Computed values

Crystal; Symmetry; System; Theory; Remark; Result
Hf₀.₅Zr₀.₅O₂:Be (Pca2₁, 3.12% cation-site substitution, 1.56% of O sites vacant for charge balance); -; (111) film, +2% biaxial strain, Zr₁₆Hf₁₅BeO₆₃ SQS cell, single domain, axis 1 = long axis, axis 3 ∥ P (fluorite reference); DFT-r2SCAN; not checked against measurements; "C44 74 GPa; C55 47 GPa; C66 88 GPa"
the gas-phase dissociative ionization e⁻ + Si(OH)(OEt)2 → Si(OEt)2 + OH⁺ + 2 e⁻; -; -; PBE0-D3(BJ)//ωB97X-D3(BJ); not checked against measurements; thermochemical threshold at 0 K 16.35 eV
low quartz (silicon dioxide); -; Sc at the Si position, charge +1, spin 1, about C1 symmetry, nucleus: O with 1 Si at 1.66 Å, with the most spin; r2SCAN on HSE06 geometries; a lower, rearranged state exists; "¹⁷O quadrupole coupling constant -14.6 MHz; Voronoi atomic spin population ρ 0.963 electrons"
SiO2 on Si(001) (model 2); -; Si dangling bond (backed by three Si, a model of the Pb1 centre) near the interface, 1.1 Å into the Si from interface 2, total charge +1, reaction: Si-H + H on an anion → bare Si + H2; DFT-r2SCAN; "one path at one site in one model; the H2 is bound to the site; the same calculation in HSE06 missed its lab check"; "forward barrier height 0.55 eV; backward barrier 0.34 eV; energy difference between final and initial states, E_f − Ei 0.21 eV"
amorphous InGaZnO4; -; "O atom (bonded to 3 In; 3.15 Å from the defect) at interstitial H (charge -1; as H on metal; nearest metals Zn at 1.7 Å, Zn at 1.7 Å, Ga at 2.2 Å, In at 2.8 Å and In at 3.0 Å)"; DFT-r2SCAN; "such values missed their lab check; a learned potential made the glass; usually not the lowest form at this charge"; "nuclear quadrupole coupling constant C_Q of ¹⁷O 2.89 MHz; electric-field-gradient (EFG) asymmetry η 0.63"
IrCuAl₂; #67; structure optimized with r2SCAN, axes chosen so that b > c > a; DFT-PBEsol; -; ballistic conductance per unit area across the (111) plane 0.114 ×10¹⁵ S/m²
bare Si(100) p(2×2) surface with tilted dimers; -; C atom (bonded to O and Mo, and to Si of the surface) of intact adsorbed Mo(CO)6, surface concentration Γ = 0.85 nm⁻²; r2SCAN+rVV10; at best metastable, as a reacted form is lower; "interatomic distance between bonded C and O atoms 1.31 Å; interatomic distance between bonded C and Mo atoms 2.16 Å; interatomic distance of the C-Si bond (adsorbate to substrate) 1.96 Å; height along the surface normal, measured from the adsorbate-free slab's topmost heavy atom 1.3 Å"
a-HfO₂ with a surface OH coverage of 6.7 per nm²; -; "reaction [C2H3O2]* + HfCp2Cl2 → Cl* + [C2H3O2]Hf(C5H5)2Cl* (HfCp2Cl2 = dichlorobis(cyclopentadienyl)hafnium) at a full inhibitor layer of acetic acid (bound by AcOH + OH* → C2H3O2* + H2O; 6.7 per nm²), supercell area 1.19 nm², p_gas = 10 Pa"; transition-state theory on HSE06-D3(BJ)//r2SCAN+rVV10; "not checked against measurements; a higher saddle may lie on the way; an unconfirmed saddle; in the adsorbed product the ligand only bridges to the surface; one patch of a glass that a learned potential made; with estimated vibrations"; log10 of the backward rate constant (s⁻¹) at 250 °C 10.8